Relaxed structures from a DFT study of Mo(CH2CHCHCH2)3 adsorbed on Mo(110) precovered with 11.4 O per nm²

They can include metastable forms and reference structures, such as a clean host or a free molecule. Learned potentials proposed many of the starting structures, and made any amorphous part.

A slab (C12H18Mo101O20), relaxed in rev-vdW-DF2 with the first 50 atoms held:
151
Lattice="13.6343 0 0 -4.5448 12.8545 0 0 0 27.5" pbc="T T F"
Mo 0 0 6
Mo 2.727 0 6
Mo 5.454 0 6
Mo 8.181 0 6
Mo 10.907 0 6
Mo -0.909 2.571 6
Mo 1.818 2.571 6
Mo 4.545 2.571 6
Mo 7.272 2.571 6
Mo 9.998 2.571 6
Mo -1.818 5.142 6
Mo 0.909 5.142 6
Mo 3.636 5.142 6
Mo 6.363 5.142 6
Mo 9.089 5.142 6
Mo -2.727 7.713 6
Mo 0 7.713 6
Mo 2.727 7.713 6
Mo 5.454 7.713 6
Mo 8.181 7.713 6
Mo -3.636 10.284 6
Mo -0.909 10.284 6
Mo 1.818 10.284 6
Mo 4.545 10.284 6
Mo 7.272 10.284 6
Mo 0.909 1.286 8.226
Mo 3.636 1.286 8.226
Mo 6.363 1.286 8.226
Mo 9.089 1.286 8.226
Mo 11.816 1.286 8.226
Mo 0 3.856 8.226
Mo 2.727 3.856 8.226
Mo 5.454 3.856 8.226
Mo 8.181 3.856 8.226
Mo 10.907 3.856 8.226
Mo -0.909 6.427 8.226
Mo 1.818 6.427 8.226
Mo 4.545 6.427 8.226
Mo 7.272 6.427 8.226
Mo 9.999 6.427 8.226
Mo -1.818 8.998 8.226
Mo 0.909 8.998 8.226
Mo 3.636 8.998 8.226
Mo 6.363 8.998 8.226
Mo 9.089 8.998 8.226
Mo -2.727 11.569 8.226
Mo 0 11.569 8.226
Mo 2.727 11.569 8.226
Mo 5.454 11.569 8.226
Mo 8.181 11.569 8.226
Mo 0.011 0.015 10.43
Mo 5.463 0.002 10.434
Mo 8.206 0.02 10.425
Mo -0.059 7.717 10.445
Mo 5.377 7.708 10.444
Mo -0.941 10.301 10.426
Mo 1.772 10.323 10.426
Mo 9.968 10.327 10.442
Mo -1.79 12.839 10.447
Mo -0.905 2.583 10.451
Mo 1.818 2.568 10.466
Mo 4.538 2.569 10.473
Mo 7.274 2.588 10.463
Mo 10.018 2.577 10.462
Mo 0.878 5.147 10.465
Mo 3.6 5.141 10.467
Mo 6.337 5.148 10.466
Mo 9.073 5.152 10.471
Mo 11.793 5.15 10.465
Mo 2.653 7.735 10.467
Mo 8.127 7.746 10.463
Mo 10.857 7.733 10.458
Mo 4.495 10.317 10.513
Mo 7.214 10.332 10.475
Mo 6.37 12.843 10.504
Mo 1.028 1.365 12.618
Mo 6.437 1.389 12.625
Mo -2.062 9.005 12.607
Mo 0.618 8.977 12.648
Mo 8.813 9.024 12.585
Mo 2.768 11.782 12.643
Mo 3.746 1.325 12.656
Mo 9.149 1.366 12.658
Mo 11.903 1.376 12.698
Mo -0.051 3.936 12.714
Mo 2.684 3.946 12.71
Mo 8.148 3.935 12.723
Mo 10.856 3.927 12.729
Mo 5.404 3.958 12.719
Mo 7.129 6.45 12.726
Mo -1.067 6.461 12.713
Mo 1.661 6.481 12.722
Mo 4.36 6.48 12.71
Mo 9.849 6.482 12.721
Mo 6.012 8.885 12.655
Mo 3.309 9.076 12.715
Mo -2.668 11.586 12.684
Mo 0.017 11.607 12.732
Mo 8.366 11.701 12.676
Mo 5.72 11.451 13.069
O 7.366 10.13 13.667
O 1.765 10.306 13.711
O 4.217 12.503 13.81
O -0.274 2.237 13.88
O 2.417 2.224 13.858
O 7.805 2.24 13.863
O 5.121 2.257 13.853
O 10.563 2.266 13.893
O -1.371 4.841 13.929
O 1.361 4.846 13.917
O 4.083 4.845 13.925
O 6.813 4.827 13.928
O 9.536 4.853 13.931
O 5.783 7.329 13.924
O 3.04 7.442 13.9
O -2.383 7.509 13.887
O 0.317 7.456 13.903
O 8.527 7.468 13.878
O 4.774 9.897 13.913
O 7.076 12.633 13.956
C -3.898 11.368 14.818
H 9.64 10.29 14.937
C -1.289 11.374 14.852
H 8.816 11.955 14.94
C -0.124 12.216 14.907
H 1.974 0.249 14.982
H -1.186 10.323 15.128
C -2.596 12.015 15.104
H 4.267 0.406 15.201
H 0.799 11.784 15.31
H 12.858 1.042 15.804
H 1.439 1.858 16.346
H 10.156 8.745 16.272
C 13.285 0.745 16.765
H -1.294 9.541 17.002
C 0.933 1.229 17.086
C 10.2 9.4 17.148
Mo -3.51 11.747 17.099
H 7.188 12.16 17.171
H 8.058 9.63 17.26
C -2.173 9.861 17.565
C 8.115 12.592 17.55
C 9.005 9.921 17.719
C 1.637 0.73 18.213
H 2.679 1.024 18.347
C -2.053 10.886 18.54
H 8.161 12.64 18.647
H -1.068 11.307 18.741
H 8.937 10.066 18.805
H 1.102 0.567 19.158
H -2.712 10.873 19.42

A slab (C12H18Mo101O20), relaxed in rev-vdW-DF2 with the first 50 atoms held:
151
Lattice="13.6343 0 0 -4.5448 12.8545 0 0 0 27.5" pbc="T T F"
Mo 0 0 6
Mo 2.727 0 6
Mo 5.454 0 6
Mo 8.181 0 6
Mo 10.907 0 6
Mo -0.909 2.571 6
Mo 1.818 2.571 6
Mo 4.545 2.571 6
Mo 7.272 2.571 6
Mo 9.998 2.571 6
Mo -1.818 5.142 6
Mo 0.909 5.142 6
Mo 3.636 5.142 6
Mo 6.363 5.142 6
Mo 9.089 5.142 6
Mo -2.727 7.713 6
Mo 0 7.713 6
Mo 2.727 7.713 6
Mo 5.454 7.713 6
Mo 8.181 7.713 6
Mo -3.636 10.284 6
Mo -0.909 10.284 6
Mo 1.818 10.284 6
Mo 4.545 10.284 6
Mo 7.272 10.284 6
Mo 0.909 1.286 8.226
Mo 3.636 1.286 8.226
Mo 6.363 1.286 8.226
Mo 9.089 1.286 8.226
Mo 11.816 1.286 8.226
Mo 0 3.856 8.226
Mo 2.727 3.856 8.226
Mo 5.454 3.856 8.226
Mo 8.181 3.856 8.226
Mo 10.907 3.856 8.226
Mo -0.909 6.427 8.226
Mo 1.818 6.427 8.226
Mo 4.545 6.427 8.226
Mo 7.272 6.427 8.226
Mo 9.999 6.427 8.226
Mo -1.818 8.998 8.226
Mo 0.909 8.998 8.226
Mo 3.636 8.998 8.226
Mo 6.363 8.998 8.226
Mo 9.089 8.998 8.226
Mo -2.727 11.569 8.226
Mo 0 11.569 8.226
Mo 2.727 11.569 8.226
Mo 5.454 11.569 8.226
Mo 8.181 11.569 8.226
Mo 2.739 7.707 10.438
Mo 5.468 7.695 10.431
Mo 1.86 10.244 10.419
Mo 4.585 10.253 10.429
Mo 7.299 10.269 10.448
Mo 6.378 12.847 10.45
Mo 1.848 2.549 10.469
Mo 4.581 2.548 10.474
Mo -0.887 2.566 10.462
Mo 7.294 2.553 10.47
Mo 10.013 2.564 10.468
Mo 0.919 5.129 10.462
Mo 3.661 5.125 10.46
Mo 6.382 5.13 10.462
Mo 9.093 5.138 10.472
Mo 11.819 5.129 10.468
Mo 0.007 7.699 10.456
Mo 8.179 7.71 10.469
Mo 10.909 7.7 10.468
Mo -0.866 10.248 10.465
Mo -3.606 10.26 10.457
Mo -4.519 12.838 10.465
Mo -1.769 12.82 10.483
Mo 0.958 12.815 10.467
Mo 3.68 12.824 10.467
Mo 1.82 6.272 12.598
Mo 4.522 6.326 12.617
Mo 2.901 11.485 12.601
Mo 8.344 11.584 12.625
Mo 1.051 1.226 12.716
Mo 3.779 1.182 12.713
Mo 6.495 1.2 12.718
Mo 9.226 1.266 12.714
Mo 11.941 1.277 12.705
Mo 2.805 3.738 12.72
Mo 0.077 3.769 12.724
Mo 5.538 3.766 12.718
Mo 8.252 3.81 12.718
Mo 10.985 3.813 12.723
Mo -0.874 6.339 12.711
Mo 7.261 6.417 12.717
Mo 10.037 6.386 12.713
Mo -1.733 8.906 12.704
Mo 1.026 8.904 12.684
Mo 3.71 8.956 12.654
Mo 9.112 8.985 12.721
Mo 6.341 9.051 12.698
Mo 0.216 11.428 12.691
Mo -2.568 11.493 12.707
Mo 5.648 11.563 12.675
O 5.116 0.191 13.88
O 7.839 0.159 13.853
O 2.368 0.272 13.89
O 10.552 0.3 13.894
O 13.246 0.315 13.872
O 1.397 2.848 13.923
O 4.123 2.828 13.908
O 6.849 2.842 13.906
O 9.569 2.885 13.915
O 12.305 2.889 13.922
O 0.461 5.429 13.893
O 3.138 5.461 13.864
O 5.821 5.497 13.876
O 8.596 5.477 13.881
O 11.348 5.454 13.913
O -0.377 7.996 13.881
O 7.65 8.075 13.873
O 10.45 8.053 13.883
O -1.221 10.557 13.872
O 9.552 10.637 13.876
C 2.438 8.545 14.681
C 5.031 9.008 14.732
C 6.004 10.109 14.698
H 1.449 9.017 14.848
H 2.483 7.469 14.875
H 3.443 10.47 14.949
H 5.558 11.092 14.95
H 5.379 8.054 15.134
C 3.625 9.389 15.05
H 6.952 9.975 15.229
H 0.55 10.729 15.686
H 3.365 6.023 16.103
H 2.545 11.947 16.365
C 1 10.481 16.653
H -0.244 8.739 16.907
H 1.1 6.444 17.011
C 3.247 6.636 17.003
H 5.318 7.207 16.955
Mo 2.716 8.923 16.996
C 2.144 11.194 17.052
C 0.555 9.329 17.361
C 1.949 6.897 17.527
C 4.373 7.324 17.489
C 2.883 10.791 18.196
H 3.837 11.28 18.398
C 4.246 8.315 18.496
H 0.533 9.331 18.459
H 1.805 6.992 18.611
H 5.116 8.916 18.756
H 2.345 10.487 19.104
H 3.562 8.142 19.34

A slab (C12H18Mo101O20), relaxed in rev-vdW-DF2 with the first 50 atoms held:
151
Lattice="13.6343 0 0 -4.5448 12.8545 0 0 0 27.5" pbc="T T F"
Mo 0 0 6
Mo 2.727 0 6
Mo 5.454 0 6
Mo 8.181 0 6
Mo 10.907 0 6
Mo -0.909 2.571 6
Mo 1.818 2.571 6
Mo 4.545 2.571 6
Mo 7.272 2.571 6
Mo 9.998 2.571 6
Mo -1.818 5.142 6
Mo 0.909 5.142 6
Mo 3.636 5.142 6
Mo 6.363 5.142 6
Mo 9.089 5.142 6
Mo -2.727 7.713 6
Mo 0 7.713 6
Mo 2.727 7.713 6
Mo 5.454 7.713 6
Mo 8.181 7.713 6
Mo -3.636 10.284 6
Mo -0.909 10.284 6
Mo 1.818 10.284 6
Mo 4.545 10.284 6
Mo 7.272 10.284 6
Mo 0.909 1.286 8.226
Mo 3.636 1.286 8.226
Mo 6.363 1.286 8.226
Mo 9.089 1.286 8.226
Mo 11.816 1.286 8.226
Mo 0 3.856 8.226
Mo 2.727 3.856 8.226
Mo 5.454 3.856 8.226
Mo 8.181 3.856 8.226
Mo 10.907 3.856 8.226
Mo -0.909 6.427 8.226
Mo 1.818 6.427 8.226
Mo 4.545 6.427 8.226
Mo 7.272 6.427 8.226
Mo 9.999 6.427 8.226
Mo -1.818 8.998 8.226
Mo 0.909 8.998 8.226
Mo 3.636 8.998 8.226
Mo 6.363 8.998 8.226
Mo 9.089 8.998 8.226
Mo -2.727 11.569 8.226
Mo 0 11.569 8.226
Mo 2.727 11.569 8.226
Mo 5.454 11.569 8.226
Mo 8.181 11.569 8.226
Mo 12.742 2.516 10.445
Mo 4.537 2.579 10.441
Mo 0.037 7.686 10.436
Mo 2.751 7.732 10.429
Mo -3.605 10.257 10.441
Mo -0.872 10.253 10.434
Mo 1.817 10.298 10.444
Mo -4.51 12.802 10.448
Mo -1.78 12.823 10.436
Mo 0.93 12.85 10.441
Mo 10.01 2.543 10.463
Mo 1.854 2.552 10.492
Mo 7.276 2.569 10.466
Mo -1.774 5.1 10.47
Mo 0.961 5.117 10.484
Mo 3.629 5.136 10.505
Mo 9.107 5.122 10.47
Mo 6.364 5.153 10.469
Mo -2.678 7.671 10.46
Mo 5.475 7.713 10.451
Mo 8.206 7.699 10.469
Mo 4.551 10.281 10.467
Mo 7.291 10.269 10.459
Mo 3.652 12.844 10.459
Mo 6.383 12.816 10.465
Mo 3.729 1.276 12.638
Mo 6.471 1.343 12.617
Mo 1.956 6.595 12.638
Mo -1.765 8.819 12.602
Mo 9.161 8.852 12.618
Mo 3.727 9.065 12.636
Mo 1.067 1.067 12.656
Mo 11.909 1.145 12.677
Mo 9.188 1.235 12.722
Mo -0.014 3.545 12.661
Mo 10.969 3.74 12.72
Mo 8.257 3.825 12.717
Mo 5.485 3.892 12.67
Mo -0.765 6.232 12.675
Mo 10.106 6.292 12.714
Mo 7.356 6.375 12.73
Mo 4.625 6.507 12.717
Mo 0.972 9.003 12.687
Mo 6.459 8.968 12.715
Mo -2.571 11.427 12.681
Mo 8.335 11.432 12.745
Mo 5.566 11.522 12.714
Mo -0.001 11.632 12.699
Mo 2.746 11.604 12.713
Mo 2.546 4.029 13.078
O 0.804 5.192 13.673
O 4.003 2.946 13.811
O -0.401 7.97 13.832
O 10.49 0.299 13.918
O 13.255 0.271 13.871
O 7.683 0.389 13.879
O 1.345 2.649 13.926
O 12.239 2.758 13.917
O 6.776 2.928 13.856
O 9.546 2.864 13.912
O 8.67 5.445 13.924
O 11.447 5.375 13.892
O 5.914 5.526 13.897
O 7.778 8.039 13.898
O 10.487 7.978 13.855
O 4.983 8.144 13.895
O 1.332 10.609 13.864
O 6.878 10.603 13.933
O 4.089 10.664 13.863
O 3.206 5.714 13.955
C -3.764 10.791 14.726
C -1.242 11.509 14.747
C -0.346 12.67 14.695
H 3.691 0.776 14.918
H 10.066 9.724 14.852
H 8.836 11.097 14.953
H -2.96 12.811 15.035
H -0.809 10.577 15.114
C -2.672 11.756 15.087
H 0.614 12.604 15.218
H 7.703 12.64 15.885
H -2.48 8.363 16.056
H 0.472 1.235 16.452
C 8.228 12.449 16.824
H -0.669 9.758 16.917
H 8.876 8.472 17.016
C -2.652 8.931 16.976
Mo -3.472 11.129 17.048
H 7.244 10.559 17.141
C 0.212 0.44 17.159
C 9.673 9.01 17.533
C -1.613 9.74 17.465
C 7.988 11.248 17.544
C 1.057 0.135 18.262
H 1.955 0.738 18.409
C -1.844 10.687 18.497
H 9.546 9.046 18.622
H 8.058 11.236 18.64
H -1.048 11.383 18.762
H -3.933 12.637 19.201
H -2.489 10.413 19.345

A slab (C12H18Mo101O20), relaxed in rev-vdW-DF2 with the first 50 atoms held:
151
Lattice="13.6343 0 0 -4.5448 12.8545 0 0 0 27.5" pbc="T T F"
Mo 0 0 6
Mo 2.727 0 6
Mo 5.454 0 6
Mo 8.181 0 6
Mo 10.907 0 6
Mo -0.909 2.571 6
Mo 1.818 2.571 6
Mo 4.545 2.571 6
Mo 7.272 2.571 6
Mo 9.998 2.571 6
Mo -1.818 5.142 6
Mo 0.909 5.142 6
Mo 3.636 5.142 6
Mo 6.363 5.142 6
Mo 9.089 5.142 6
Mo -2.727 7.713 6
Mo 0 7.713 6
Mo 2.727 7.713 6
Mo 5.454 7.713 6
Mo 8.181 7.713 6
Mo -3.636 10.284 6
Mo -0.909 10.284 6
Mo 1.818 10.284 6
Mo 4.545 10.284 6
Mo 7.272 10.284 6
Mo 0.909 1.286 8.226
Mo 3.636 1.286 8.226
Mo 6.363 1.286 8.226
Mo 9.089 1.286 8.226
Mo 11.816 1.286 8.226
Mo 0 3.856 8.226
Mo 2.727 3.856 8.226
Mo 5.454 3.856 8.226
Mo 8.181 3.856 8.226
Mo 10.907 3.856 8.226
Mo -0.909 6.427 8.226
Mo 1.818 6.427 8.226
Mo 4.545 6.427 8.226
Mo 7.272 6.427 8.226
Mo 9.999 6.427 8.226
Mo -1.818 8.998 8.226
Mo 0.909 8.998 8.226
Mo 3.636 8.998 8.226
Mo 6.363 8.998 8.226
Mo 9.089 8.998 8.226
Mo -2.727 11.569 8.226
Mo 0 11.569 8.226
Mo 2.727 11.569 8.226
Mo 5.454 11.569 8.226
Mo 8.181 11.569 8.226
Mo 8.16 0 10.441
Mo 7.252 2.595 10.448
Mo 9.971 2.58 10.427
Mo 12.673 2.615 10.444
Mo 9.076 5.141 10.449
Mo -1.829 5.17 10.42
Mo 2.676 0.034 10.481
Mo 5.426 0.017 10.461
Mo 10.863 0.031 10.479
Mo 13.575 0.043 10.476
Mo 1.77 2.604 10.467
Mo 4.514 2.593 10.455
Mo 0.901 5.155 10.457
Mo 3.632 5.151 10.468
Mo 6.356 5.153 10.455
Mo -0.01 7.726 10.466
Mo 2.724 7.723 10.466
Mo 5.45 7.715 10.471
Mo 8.163 7.72 10.465
Mo 10.88 7.729 10.461
Mo -0.94 10.306 10.47
Mo 1.795 10.285 10.46
Mo 4.527 10.284 10.462
Mo 7.248 10.3 10.468
Mo 9.963 10.306 10.473
Mo 6.2 1.262 12.627
Mo 8.889 1.28 12.631
Mo 8.154 3.808 12.611
Mo 10.028 6.516 12.64
Mo -0.914 6.583 12.609
Mo 0.683 1.433 12.698
Mo 3.479 1.357 12.703
Mo 11.665 1.407 12.703
Mo 2.646 3.943 12.701
Mo 5.421 3.854 12.71
Mo 10.884 3.933 12.657
Mo -0.122 3.965 12.696
Mo 7.299 6.43 12.72
Mo 1.787 6.514 12.71
Mo 4.508 6.466 12.708
Mo 3.565 9.04 12.721
Mo 6.295 9.03 12.715
Mo -1.892 9.121 12.721
Mo 0.836 9.091 12.721
Mo 9.01 9.09 12.715
Mo -0.143 11.629 12.715
Mo 2.598 11.575 12.698
Mo 5.315 11.582 12.7
Mo -2.871 11.674 12.712
Mo 8.037 11.655 12.714
O 4.996 2.213 13.886
O 2.128 2.292 13.861
O 4.102 4.798 13.882
O 6.908 4.755 13.857
O 1.286 4.864 13.871
O -2.23 7.4 13.862
O 0.448 7.431 13.88
O 3.2 7.402 13.909
O 5.959 7.366 13.882
O 8.719 7.364 13.877
O -3.215 10.032 13.905
O -0.483 10.011 13.922
O 2.248 9.966 13.922
O 4.986 9.963 13.912
O 7.698 10.009 13.9
O 1.303 12.536 13.882
O 4.002 12.524 13.885
O -1.46 12.583 13.889
O -4.21 12.657 13.874
O 6.7 12.659 13.875
C 11.009 3.038 14.698
C 12.025 4.091 14.661
C 8.504 2.528 14.788
H 8.638 1.438 14.911
H 11.377 2.021 14.93
H -0.592 3.737 14.925
H 7.484 2.866 14.974
C 9.648 3.383 15.19
H 9.453 4.466 15.155
H 11.801 5.039 15.168
H 5.234 12.784 15.913
H 6.572 4.385 16.116
H 11.675 1.2 16.766
H 8.481 5.697 16.815
C 9.663 0.45 16.868
H 7.546 0.059 16.978
C 7.074 4.091 17.042
Mo 8.935 2.671 17.128
H 6.005 2.225 17.196
C 10.754 1.188 17.355
C 8.18 4.857 17.449
C 8.383 0.543 17.486
C 6.776 2.844 17.66
C 10.605 2.071 18.457
C 9.017 4.416 18.51
H 8.303 0.52 18.581
H 11.438 2.721 18.727
H 9.94 4.963 18.706
H 6.82 2.746 18.753
H 10 1.754 19.319
H 8.56 3.988 19.413

A slab (C12H18Mo101O20, net moment 0.5 μB), relaxed in rev-vdW-DF2 with the first 50 atoms held:
151
Lattice="13.6343 0 0 -4.5448 12.8545 0 0 0 27.5" pbc="T T F"
Mo 0 0 6
Mo 2.727 0 6
Mo 5.454 0 6
Mo 8.181 0 6
Mo 10.907 0 6
Mo -0.909 2.571 6
Mo 1.818 2.571 6
Mo 4.545 2.571 6
Mo 7.272 2.571 6
Mo 9.998 2.571 6
Mo -1.818 5.142 6
Mo 0.909 5.142 6
Mo 3.636 5.142 6
Mo 6.363 5.142 6
Mo 9.089 5.142 6
Mo -2.727 7.713 6
Mo 0 7.713 6
Mo 2.727 7.713 6
Mo 5.454 7.713 6
Mo 8.181 7.713 6
Mo -3.636 10.284 6
Mo -0.909 10.284 6
Mo 1.818 10.284 6
Mo 4.545 10.284 6
Mo 7.272 10.284 6
Mo 0.909 1.286 8.226
Mo 3.636 1.286 8.226
Mo 6.363 1.286 8.226
Mo 9.089 1.286 8.226
Mo 11.816 1.286 8.226
Mo 0 3.856 8.226
Mo 2.727 3.856 8.226
Mo 5.454 3.856 8.226
Mo 8.181 3.856 8.226
Mo 10.907 3.856 8.226
Mo -0.909 6.427 8.226
Mo 1.818 6.427 8.226
Mo 4.545 6.427 8.226
Mo 7.272 6.427 8.226
Mo 9.999 6.427 8.226
Mo -1.818 8.998 8.226
Mo 0.909 8.998 8.226
Mo 3.636 8.998 8.226
Mo 6.363 8.998 8.226
Mo 9.089 8.998 8.226
Mo -2.727 11.569 8.226
Mo 0 11.569 8.226
Mo 2.727 11.569 8.226
Mo 5.454 11.569 8.226
Mo 8.181 11.569 8.226
Mo 2.724 0.047 10.43
Mo 1.819 2.614 10.445
Mo -1.796 5.134 10.435
Mo -0.007 7.755 10.431
Mo -3.59 10.257 10.449
Mo -0.916 10.331 10.431
Mo -4.486 12.815 10.436
Mo 5.452 0.002 10.483
Mo 7.284 2.529 10.464
Mo 10.035 2.487 10.451
Mo -0.859 2.553 10.483
Mo 4.549 2.585 10.473
Mo 6.375 5.106 10.468
Mo 9.119 5.061 10.457
Mo 0.894 5.171 10.473
Mo 3.635 5.158 10.466
Mo 8.222 7.628 10.471
Mo -2.687 7.696 10.455
Mo 2.72 7.712 10.482
Mo 5.475 7.675 10.47
Mo 4.568 10.243 10.466
Mo 7.316 10.204 10.461
Mo 1.815 10.283 10.477
Mo 3.657 12.813 10.46
Mo 6.428 12.777 10.473
Mo 12.013 0.961 12.636
Mo 9.209 1.087 12.709
Mo 6.475 1.264 12.729
Mo 3.696 1.423 12.651
Mo 1.026 1.521 12.701
Mo 10.959 3.445 12.672
Mo 8.269 3.659 12.724
Mo 5.538 3.837 12.731
Mo 2.756 4.022 12.699
Mo -0.083 4.072 12.679
Mo 10.105 5.997 12.684
Mo 7.386 6.234 12.73
Mo 4.63 6.402 12.728
Mo 1.813 6.607 12.673
Mo -0.915 6.667 12.661
Mo 9.229 8.57 12.694
Mo 6.491 8.811 12.728
Mo 3.745 8.986 12.71
Mo -1.801 9.247 12.658
Mo 0.895 9.172 12.668
Mo 8.338 11.135 12.662
Mo 5.603 11.398 12.722
Mo 2.846 11.553 12.702
Mo 0.005 11.724 12.667
Mo -2.715 11.832 12.667
O -4.497 12.841 13.641
O -1.691 4.994 13.656
O -2.586 7.614 13.651
O -3.514 10.211 13.654
O 10.61 0.189 13.872
O 7.762 0.311 13.946
O 4.958 0.451 13.875
O 9.613 2.701 13.929
O 6.829 2.877 13.944
O 4.039 3.003 13.878
O 1.234 3.15 13.851
O 8.71 5.272 13.93
O 5.92 5.455 13.933
O 3.095 5.657 13.893
O 7.821 7.851 13.931
O 5.023 8.039 13.929
O 2.203 8.213 13.861
O 6.922 10.435 13.923
O 4.132 10.615 13.928
O 1.317 10.766 13.856
H 2.498 12.135 15.815
H 3.281 9.693 15.94
H 4.616 12.636 15.872
H 5.324 10.272 16.062
C 2.605 9.557 16.783
C 2.005 11.922 16.763
C 4.95 12.254 16.837
C 5.36 10.91 16.947
H 2.461 8.535 17.134
C 1.703 10.559 17.126
H 6.646 1.094 17.492
C 6.337 0.071 17.709
H 0.842 10.352 17.766
C 9.424 0.18 18.027
H 9.002 1.184 17.955
C 5.624 10.363 18.222
H 5.796 9.289 18.297
Mo 3.495 11.276 18.356
H 1.026 12.806 18.475
H 10.229 0.098 18.762
H 6.12 10.96 18.994
H 3.316 8.534 19.403
C 3.434 9.542 19.802
H 1.252 9.915 19.885
C 2.256 10.312 20.047
C 2.42 11.665 20.404
H 4.277 9.637 20.491
C 3.728 12.206 20.455
H 1.542 12.304 20.502
H 8.379 0.428 20.582
H 4.549 11.617 20.875

A slab (C12H18Mo101O20), relaxed in rev-vdW-DF2 with the first 50 atoms held:
151
Lattice="13.6343 0 0 -4.5448 12.8545 0 0 0 27.5" pbc="T T F"
Mo 0 0 6
Mo 2.727 0 6
Mo 5.454 0 6
Mo 8.181 0 6
Mo 10.907 0 6
Mo -0.909 2.571 6
Mo 1.818 2.571 6
Mo 4.545 2.571 6
Mo 7.272 2.571 6
Mo 9.998 2.571 6
Mo -1.818 5.142 6
Mo 0.909 5.142 6
Mo 3.636 5.142 6
Mo 6.363 5.142 6
Mo 9.089 5.142 6
Mo -2.727 7.713 6
Mo 0 7.713 6
Mo 2.727 7.713 6
Mo 5.454 7.713 6
Mo 8.181 7.713 6
Mo -3.636 10.284 6
Mo -0.909 10.284 6
Mo 1.818 10.284 6
Mo 4.545 10.284 6
Mo 7.272 10.284 6
Mo 0.909 1.286 8.226
Mo 3.636 1.286 8.226
Mo 6.363 1.286 8.226
Mo 9.089 1.286 8.226
Mo 11.816 1.286 8.226
Mo 0 3.856 8.226
Mo 2.727 3.856 8.226
Mo 5.454 3.856 8.226
Mo 8.181 3.856 8.226
Mo 10.907 3.856 8.226
Mo -0.909 6.427 8.226
Mo 1.818 6.427 8.226
Mo 4.545 6.427 8.226
Mo 7.272 6.427 8.226
Mo 9.999 6.427 8.226
Mo -1.818 8.998 8.226
Mo 0.909 8.998 8.226
Mo 3.636 8.998 8.226
Mo 6.363 8.998 8.226
Mo 9.089 8.998 8.226
Mo -2.727 11.569 8.226
Mo 0 11.569 8.226
Mo 2.727 11.569 8.226
Mo 5.454 11.569 8.226
Mo 8.181 11.569 8.226
Mo 0.013 0.001 10.439
Mo -0.882 2.549 10.415
Mo 4.513 2.579 10.443
Mo 7.251 2.656 10.438
Mo 3.614 5.146 10.414
Mo 6.348 5.224 10.418
Mo -0.039 7.655 10.435
Mo 10.885 7.693 10.444
Mo 5.472 7.803 10.366
Mo 8.172 7.756 10.428
Mo -0.926 10.229 10.412
Mo 7.246 10.33 10.423
Mo 8.157 0.078 10.485
Mo 10.893 0.087 10.452
Mo 1.836 2.513 10.507
Mo 9.991 2.637 10.486
Mo 0.918 5.104 10.506
Mo 11.812 5.09 10.486
Mo 9.087 5.175 10.451
Mo 2.709 7.784 10.46
Mo 1.801 10.338 10.467
Mo 9.998 10.275 10.454
Mo 4.546 10.373 10.462
Mo -1.814 12.829 10.457
Mo 5.454 0.059 10.551
Mo 4.56 6.856 12.494
Mo 11.737 1.376 12.638
Mo 5.393 4.336 12.612
Mo 9.883 6.435 12.606
Mo 0.722 8.597 12.598
Mo 8.976 8.98 12.65
O 1.879 10.285 12.605
Mo -2.763 11.431 12.627
Mo 8.062 11.598 12.6
Mo 8.944 1.563 12.729
Mo 6.209 1.721 12.73
Mo -0.121 3.7 12.661
Mo 8.051 4.031 12.673
Mo 1.98 6.014 12.737
Mo -1.081 6.304 12.67
Mo 7.153 6.647 12.684
O 2.784 7.957 12.692
Mo 6.215 9.242 12.719
Mo -0.12 11.364 12.663
Mo 5.392 11.804 12.689
Mo 2.831 3.526 12.788
Mo -1.881 8.868 12.791
Mo 3.594 0.968 12.858
Mo 0.897 1.192 12.861
Mo 2.63 12.154 13.015
O 4.522 2.747 13.6
O 3.743 5.287 13.666
Mo 3.523 9.605 13.673
O 1.413 4.427 13.789
O 0.592 6.97 13.761
O -3.267 9.899 13.813
O 7.741 9.979 13.843
O -4.114 12.255 13.805
O 6.891 12.615 13.826
O 6.769 5.043 13.901
O 8.636 7.401 13.876
O 5.852 7.581 13.893
O 10.489 2.061 14.042
O 9.392 4.964 13.97
O 4.235 12.81 13.986
O -1.046 4.806 14.064
O 5.226 10.347 14.122
Mo 10.905 3.911 14.233
C 7.773 2.429 14.62
C -0.316 9.425 14.736
Mo 1.107 12.729 14.72
C -1.958 7.458 14.801
H 0.623 8.844 14.791
C 2.357 1.816 14.86
C -0.133 2.133 14.886
H 7.914 3.486 14.907
H 2.551 2.895 14.973
H -1.224 6.667 14.979
C -0.176 10.857 14.989
C 1.036 1.376 15.141
H 8.608 1.874 15.064
H -0.057 3.205 15.079
C -1.526 8.783 15.108
C 3.48 0.934 15.205
H 10.683 7.218 15.192
O 2.959 9.203 15.242
H 12.579 1.677 15.255
C 6.509 1.988 15.307
H 5.776 2.793 15.405
H -1.089 11.225 15.474
H 0.923 0.382 15.57
H -2.261 9.423 15.599
H 3.103 0.052 15.731
H 0.715 10.982 15.698
H 4.194 1.496 15.818
O 10.986 3.899 15.934
H 3.532 12.532 15.936
C 6.512 1.105 16.446
C 2.627 12.73 16.52
H 5.757 1.318 17.213
H 2.462 12.096 17.392
